[r2SCAN] Ni2Rh2GeSi [Pmc21]: ħω_p = 2.55 eV, rms electron group velocity at EF = 2.10 ×10⁵ m/s, interconnect figure of merit ρλ = 17.1 ×10⁻¹⁶ Ω m², plasma frequency along the direction where it is lowest = 2.20 eV, largest principal plasma frequency = 2.89 eV, resistivity scaling figure of merit ρλ for the best axis = 14.6 ×10⁻¹⁶ Ω m²
[r2SCAN] scandium digermanide [I4_1/amd, tetragonal]: ħω_p = 5.02 eV, rms electron group velocity at EF = 6.72 ×10⁵ m/s, interconnect figure of merit ρλ = 14.1 ×10⁻¹⁶ Ω m², plasma frequency along the direction where it is lowest = 2.96 eV, largest principal plasma frequency = 5.78 eV, resistivity scaling figure of merit ρλ for the best axis = 10.9 ×10⁻¹⁶ Ω m²
[r2SCAN] MgPd12Al3 [P4/mmm, tetragonal]: ħω_p = 4.75 eV, rms electron group velocity at EF = 4.03 ×10⁵ m/s, interconnect figure of merit ρλ = 10.4 ×10⁻¹⁶ Ω m², plasma frequency along the direction where it is lowest = 4.13 eV, largest principal plasma frequency = 5.03 eV, resistivity scaling figure of merit ρλ for the best axis = 9.53 ×10⁻¹⁶ Ω m²
[r2SCAN] Ag3Au4Al2 [C2/m, monoclinic]: ħω_p = 6.31 eV, rms electron group velocity at EF = 10.7 ×10⁵ m/s, interconnect figure of merit ρλ = 13.7 ×10⁻¹⁶ Ω m², plasma frequency along the direction where it is lowest = 5.63 eV, largest principal plasma frequency = 6.77 eV, resistivity scaling figure of merit ρλ for the best axis = 11.8 ×10⁻¹⁶ Ω m²
[r²SCAN+rVV10] NiThI [C2/m]: ħω_p = 1.72 eV, rms electron group velocity at EF = 2.82 ×10⁵ m/s, interconnect figure of merit ρλ = 47.6 ×10⁻¹⁶ Ω m², plasma frequency along the direction where it is lowest = 0.27 eV, largest principal plasma frequency = 2.42 eV, resistivity scaling figure of merit ρλ for the best axis = 25.3 ×10⁻¹⁶ Ω m²
[r2SCAN] CaPd5In2 [I4/mmm, tetragonal]: ħω_p = 4.87 eV, rms electron group velocity at EF = 6.66 ×10⁵ m/s, interconnect figure of merit ρλ = 14.3 ×10⁻¹⁶ Ω m², plasma frequency along the direction where it is lowest = 4.78 eV, largest principal plasma frequency = 5.04 eV, resistivity scaling figure of merit ρλ for the best axis = 14.2 ×10⁻¹⁶ Ω m²
[r2SCAN] SrLaSi3 [Cmcm, orthorhombic]: ħω_p = 3.00 eV, rms electron group velocity at EF = 4.17 ×10⁵ m/s, interconnect figure of merit ρλ = 24.4 ×10⁻¹⁶ Ω m², plasma frequency along the direction where it is lowest = 1.99 eV, largest principal plasma frequency = 4.03 eV, resistivity scaling figure of merit ρλ for the best axis = 14.3 ×10⁻¹⁶ Ω m²
[r2SCAN] NbNi5Ga4 [P4/mmm, tetragonal]: ħω_p = 5.95 eV, rms electron group velocity at EF = 5.61 ×10⁵ m/s, interconnect figure of merit ρλ = 8.12 ×10⁻¹⁶ Ω m², plasma frequency along the direction where it is lowest = 4.75 eV, largest principal plasma frequency = 6.46 eV, resistivity scaling figure of merit ρλ for the best axis = 6.89 ×10⁻¹⁶ Ω m²
[r²SCAN+rVV10] RbH2TeCl8 [P-1]: ħω_p = 1.15 eV, rms electron group velocity at EF = 2.18 ×10⁵ m/s, interconnect figure of merit ρλ = 81.9 ×10⁻¹⁶ Ω m², plasma frequency along the direction where it is lowest = 0.08 eV, largest principal plasma frequency = 1.98 eV, resistivity scaling figure of merit ρλ for the best axis = 27.5 ×10⁻¹⁶ Ω m²
[r2SCAN] ScTiP2 [R-3m]: ħω_p = 4.47 eV, rms electron group velocity at EF = 4.88 ×10⁵ m/s, interconnect figure of merit ρλ = 12.8 ×10⁻¹⁶ Ω m², plasma frequency along the direction where it is lowest = 4.38 eV, largest principal plasma frequency = 4.52 eV, resistivity scaling figure of merit ρλ for the best axis = 12.7 ×10⁻¹⁶ Ω m²
[r2SCAN] GdOsB4 [Pbam, orthorhombic]: ħω_p = 2.76 eV, rms electron group velocity at EF = 4.65 ×10⁵ m/s, interconnect figure of merit ρλ = 31.8 ×10⁻¹⁶ Ω m², plasma frequency along the direction where it is lowest = 2.48 eV, largest principal plasma frequency = 2.90 eV, resistivity scaling figure of merit ρλ for the best axis = 27.8 ×10⁻¹⁶ Ω m²
[r2SCAN] Y2FeIr4Si3 [P-4m2, tetragonal]: ħω_p = 2.23 eV, rms electron group velocity at EF = 2.71 ×10⁵ m/s, interconnect figure of merit ρλ = 28.9 ×10⁻¹⁶ Ω m², plasma frequency along the direction where it is lowest = 1.79 eV, largest principal plasma frequency = 2.42 eV, resistivity scaling figure of merit ρλ for the best axis = 24.9 ×10⁻¹⁶ Ω m²
[r2SCAN] Sr3Ni4Sn4 [I-43m, cubic]: ħω_p = 2.44 eV, rms electron group velocity at EF = 4.78 ×10⁵ m/s, interconnect figure of merit ρλ = 40.6 ×10⁻¹⁶ Ω m², spin polarization of the current = 100 %
[r2SCAN] Co2Ni9Ir [P4/mmm]: ħω_p = 5.52 eV, rms electron group velocity at EF = 3.36 ×10⁵ m/s, interconnect figure of merit ρλ = 7.40 ×10⁻¹⁶ Ω m², plasma frequency along the direction where it is lowest = 5.39 eV, largest principal plasma frequency = 5.58 eV, resistivity scaling figure of merit ρλ for the best axis = 7.17 ×10⁻¹⁶ Ω m²
[r2SCAN] La5In4Ga [P4/mmm, tetragonal]: ħω_p = 3.05 eV, rms electron group velocity at EF = 4.87 ×10⁵ m/s, interconnect figure of merit ρλ = 34.1 ×10⁻¹⁶ Ω m², plasma frequency along the direction where it is lowest = 2.77 eV, largest principal plasma frequency = 3.18 eV, resistivity scaling figure of merit ρλ for the best axis = 30.4 ×10⁻¹⁶ Ω m²
[r2SCAN] Ta4W3Ir [Pmmm]: ħω_p = 5.14 eV, rms electron group velocity at EF = 5.63 ×10⁵ m/s, interconnect figure of merit ρλ = 11.5 ×10⁻¹⁶ Ω m², plasma frequency along the direction where it is lowest = 4.84 eV, largest principal plasma frequency = 5.48 eV, resistivity scaling figure of merit ρλ for the best axis = 9.90 ×10⁻¹⁶ Ω m²